Computed values

PbSn<sub>2</sub>HgTe<sub>4</sub> (No. 10) by BEEF-vdW => DOS near E<sub>F</sub> (about ±0.4 eV) 0.361 states/eV per atom
ZrPdSn (Pnma) by hybrid DFT (HSE06) => DOS near E<sub>F</sub> (about ±0.4 eV) 0.540 states/eV per atom
La<sub>2</sub>Cu<sub>6</sub>P<sub>3</sub> (No. 157) by DFT (LDA) => DOS near E<sub>F</sub> (about ±0.4 eV) 0.396 states/eV per atom
Ba<sub>2</sub>Sb<sub>2</sub>AsP<sub>3</sub> (No. 1) by LAK => DOS near E<sub>F</sub> (about ±0.4 eV) 0.045 states/eV per atom
NiGaSn (No. 216) by optB86b-vdW => DOS near E<sub>F</sub> (about ±0.4 eV) 0.364 states/eV per atom
Y3NiAl3Ge2 (P31m) by DFT (r2SCAN) => DOS near E<sub>F</sub> (about ±0.4 eV) 0.431 states/eV per atom
LaRhNiAl<sub>2</sub> (No. 67), Ir<sub>Rh</sub>, on 1 of 6 sublattice sites by r2SCAN-L => DOS near E<sub>F</sub> (about ±0.4 eV) 0.641 states/eV per atom
TiNb<sub>2</sub>C<sub>2</sub> (No. 15), Si<sub>C</sub>, on 1 of 12 sublattice sites by r2SCAN+SOC => DOS near E<sub>F</sub> (about ±0.4 eV) 0.518 states/eV per atom
Sr<sub>5</sub>Au<sub>4</sub>Ge (No. 123) by DFT-PBEsol => DOS near E<sub>F</sub> (about ±0.4 eV) 0.542 states/eV per atom
LaNiGe<sub>3</sub> (No. 107), Sb<sub>Ge</sub> (5-fold site), on 1 of 15 sublattice sites by r2SCAN+SOC => DOS near E<sub>F</sub> (about ±0.4 eV) 0.264 states/eV per atom
Sc<sub>6</sub>Sb<sub>3</sub>AsSe<sub>2</sub> (No. 12) by vdW-DF-cx => DOS near E<sub>F</sub> (about ±0.4 eV) 0.414 states/eV per atom
Nb<sub>6</sub>FeRh (No. 200), Fe<sub>Rh</sub><sup>0</sup>, 32-atom supercell by hybrid DFT (HSE06) => DOS near E<sub>F</sub> (about ±0.4 eV) 0.505 states/eV per atom